Simulation summary

* Fe3Ge2 (space group R-3m, no. 166), (10-11)-oriented surface, slab thickness = 4.2 Å: PBEsol DOS within ~0.2 eV of E_F 0.803 states/eV per atom, spin polarization near the Fermi level -2.01 %, largest local spin magnetic moment μ_spin 2.279 Bohr magnetons
* La4Ti3O12 (space group R-3, no. 148), substitutional bismuth impurity at the titanium site (site 2 of 2), 1/6 substitution: vdW-DF-cx (remark: doubtful: it includes the strain energy of another functional's geometry) substitutional energy 8.90 eV
* Al2SiSe (space group I-42d, no. 122): RPA@r²SCAN formation energy from the elements -0.45 eV atom⁻¹
* Si7C5Ge2 (space group Imm2), neutral Si interstitial, 28-atom cell, from the pure elements: r²SCAN+SOC (remark: doubtful: it includes the strain energy of another functional's geometry) E_form 3.25 eV
* CoRhNi2Cu3 (space group P2_1/m, no. 11): PBEsol calculated energy band gap 0.00 eV
* LuFe4Ge2, (100)-oriented film, with a thickness of about 10 Å: PBEsol magnetic moment 0.64 Bohr magnetons per atom
* Mn2GaGe (space group I4mm, no. 107), (100)-oriented surface, slab thickness = 4.1 Å: r²SCAN DOS within ~0.2 eV of E_F 0.686 states/eV per atom, spin polarization near the Fermi level -28.12 %, largest local spin magnetic moment μ_spin 3.718 Bohr magnetons
* La2NBi (space group P4/nmm, no. 129), (100)-oriented surface, slab thickness = 4.8 Å: r²SCAN γ_surf 0.74 J/m2
* TiW5PtAl (space group Pmm2, no. 25): PBEsol DOS within ~0.4 eV of E_F 0.875 states/eV per atom, Hill shear modulus 112.9 GPa, Hill Young's modulus E_H 296.8 GPa, highest zone-center phonon frequency of the computed cell 349.1 cm-1, Poisson's ratio (Hill) 0.315, polycrystalline P-wave velocity 5.095 km s⁻¹
* TaMnCo2 (space group Fm-3m, no. 225), (110)-oriented surface, slab thickness = 4.2 Å: HISS (remark: doubtful: the result may owe much to the strain of another method's geometry) E_vac − E_F 4.82 eV
* In3AlP4 (space group R-3m, no. 166), (11-20)-oriented surface, slab thickness = 5.7 Å: r²SCAN γ_surf 0.85 J/m2
* Pd8Au2Te (space group C2/m, no. 12), (100)-oriented surface, slab thickness = 20.6 Å: HSE12s (remark: doubtful: it includes the strain energy of another functional's geometry) γ_surf 1.37 J/m2
* In2Bi3Sb (space group P-6m2, no. 187): PBEsol cell volume per atom 29.2 Å^3/atom
* Sc3GaO (space group P63/mmc), In substituting for Ga, 1 in 6: HISS DOS within ~0.4 eV of E_F 0.635 states/eV per atom
* Ba3W2O9 (space group R-3c), Lu substituting for Ba, 1 in 6: vdW-DF2 total magnetization of the cell 1 Bohr magnetons, largest local spin magnetic moment μ_spin 0.289 Bohr magnetons
* ZrNb2C3 (space group Immm, no. 71), neutral interstitial nitrogen atom, 30 atoms per supercell, pure elements as reference: r²SCAN+SOC (remark: doubtful: it includes the strain energy of another functional's geometry) E_form 3.05 eV
* RuPtAl4 (space group R-3m, no. 166), (11-20)-oriented surface, slab thickness = 8.3 Å: PBEsol calculated energy band gap 0.00 eV
* Ti2Se3 (space group R-3c, no. 167): HSE06 (remark: doubtful) calculated minimum direct band gap 0.652 eV
* Y3Sc2GaN6 (space group Cm, no. 8), neutral gallium-on-scandium antisite defect (site 1 of 2), 36 atoms per supercell, pure elements as reference: HSE06 E_form 4.40 eV
* HfZr2NbN4 (space group R3m, no. 160), (11-20)-oriented surface, slab thickness = 4.8 Å: HSE03 calculated energy band gap 0.00 eV
* Ba4Ta2O9 (space group P6_3/m, no. 176), substitutional zirconium impurity at the tantalum site, 1/4 substitution: optB86b-vdW total magnetization of the cell 1 Bohr magnetons, largest local spin magnetic moment μ_spin 0.383 Bohr magnetons
* Sr2AgGa3Ge4 (space group P-4m2, no. 115), neutral silver-on-gallium antisite defect (5-fold site), 30 atoms per supercell, pure elements as reference: PBEsol E_form -0.08 eV
* Mg4Cd6Se3STe6 (space group C2, no. 5): PBEsol cell volume per atom 31.0 Å^3/atom
* Y5ScNi2Zn4 (space group C2/m, no. 12): MACE-MPA-0 (machine-learned potential) Hill shear modulus 31.92 GPa, Hill Young's modulus E_H 82.26 GPa, highest zone-center phonon frequency of the computed cell 170.4 cm-1, Poisson's ratio (Hill) 0.289, polycrystalline P-wave velocity 4.333 km s⁻¹, polycrystalline shear wave velocity 2.362 km s⁻¹
* Ti3V, (110)-oriented film, thickness ~11 Å, Zr replacing the outermost Ti atoms: PBEsol (remark: doubtful: the average over energy may be far from the value at the Fermi level itself, and can even change the other way) DOS within ~0.2 eV of E_F 1.383 states/eV per atom
* CaAuAs (space group P6_3mc, no. 186), (11-20)-oriented surface, slab thickness = 11.0 Å: HISS calculated minimum direct band gap 1.287 eV
* Hf2CN4 (space group P-3m1), (10-11) surface, 5.7 Å film: vdW-DF-C09 ionization potential 5.65 eV
* Ta4Pt (space group I4/m, no. 87), neutral tantalum-on-platinum antisite defect, supercell size: 25 atoms, chemical potential limit: Ta-rich: PBEsol E_form -0.26 eV
* InGaAl2B2P6 (space group P1, no. 1): PBEsol formation energy from the elements -0.27 eV atom⁻¹
* AlHfNbO6 (space group P4_2nm, no. 102), (100)-oriented surface, slab thickness = 9.3 Å: HSE06 average nearest-neighbor distance 1.875 Å, distance between the top and bottom atomic planes of the slab 9.139 Å, minimum interatomic distance 1.771 Å
* LaPd2Ga (space group R-3m): PBEsol DOS within ~0.4 eV of E_F 0.548 states/eV per atom
* MgHgI2, (11-20)-oriented film, approximately 8 Å thick, indexed in the ordered unit cell, with Cl on the outermost I sites: HISS calculated minimum direct band gap 2.555 eV